{"compound": "tetracalcium phosphate (TTCP)", "method": "HSE06", "calculated minimum vertical gap between the valence and conduction bands [eV]": 6.19, "calculated band gap with SOC [eV]": 6.19}
{"compound": "Ac1 F6 Y1", "space_group": "P4₂/m", "method": "r2SCAN", "me* (DOS) [m_e]": 0.61, "electron effective density of states (Nc) at 300 K [cm^-3]": 1.2e+19, "energy difference between the first and second conduction bands [eV]": 0.86, "effective mass of holes [m_e]": 7.3, "hole DOS effective mass [m_e]": 15, "valence-band effective DOS at 300 K [cm^-3]": 1.4e+21}
{"compound": "Ni3 Ru1 V2", "space_group": "Cmmm", "system": "recoil-free γ-ray resonance absorption by ruthenium-99", "method": "r2SCAN", "Ru isomer shift relative to Ru metal [mm/s]": 0.12, "quadrupolar coupling constant at the Ru nucleus [mm/s]": -0.38, "electric field gradient Vzz at Ru [×10²¹ V/m²]": -4.96, "EFG asymmetry parameter η at the Ru site": 0.06}
{"compound": "β-rubidium silanide", "method": "r2SCAN", "energy offset between the first and second valence bands [eV]": 0.94}
{"compound": "In1 Sc2 Si1", "space_group": "Amm2", "method": "r2SCAN", "real dielectric function ε1(633 nm)": 7.6, "imaginary part of the dielectric constant at a wavelength of 633 nm": 15}
{"compound": "Mn3 P1 S8", "space_group": "R3̄m", "method": "r2SCAN+rVV10", "ratio of bulk to shear moduli (K/G)": 1.52, "longitudinal elastic wave velocity (vl) [km s⁻¹]": 4.81, "speed of sound (transverse waves) [km s⁻¹]": 2.85, "average acoustic velocity [km s⁻¹]": 3.15, "Debye characteristic temperature [K]": 356, "κph,min [W/(m·K)]": 0.84}
{"compound": "Pt6 Rh1 Ti1", "space_group": "P4/mmm", "method": "r2SCAN", "average Ti Bader charge [e]": 1.69, "average Rh Bader charge [e]": 0.25, "average Pt Bader charge [e]": -0.32}
{"compound": "Ac1 O3 Rb3", "space_group": "Imma", "method": "r2SCAN+rVV10", "2p-projected electron count per O site in the occupied bands": 5.0, "occupied O 2p band center relative to the valence band maximum [eV]": -1.11}
{"compound": "Ho1 La1 S3", "space_group": "P2₁/m", "method": "r2SCAN", "mean La Bader volume [Å3]": 20.5, "mean Ho Bader volume [Å3]": 15.2, "mean S Bader volume [Å3]": 27.6}
{"compound": "Ba2 Pu1 S6 Sc1", "space_group": "P2₁/c", "method": "r2SCAN+rVV10", "mean Ba Bader volume [Å3]": 26.6, "mean Sc Bader volume [Å3]": 10.0, "mean Pu Bader volume [Å3]": 17.3, "mean S Bader volume [Å3]": 29.1}
{"compound": "Be1 F6 Hg1 Rb1", "space_group": "C2", "method": "r2SCAN shifted to the HSE06 gap", "long-wavelength refractive index": 1.64, "clamped-ion dielectric permittivity ε(∞)": 2.70, "real refractive index (589 nm)": 1.40, "birefringence Δn at long wavelengths": 0.138, "refractive-index anisotropy at 589 nm": 0.465, "energy at which direct absorption first reaches 1 per micrometre [eV]": 2.05}
{"compound": "Be2 Cd1 K2 S4", "space_group": "C2/m", "method": "r2SCAN", "electron effective mass along the b axis [m_e]": 0.64, "electron mass 13° off the c-axis [m_e]": 3.1, "CB effective mass me* at 13° from the a* direction [m_e]": 7.5}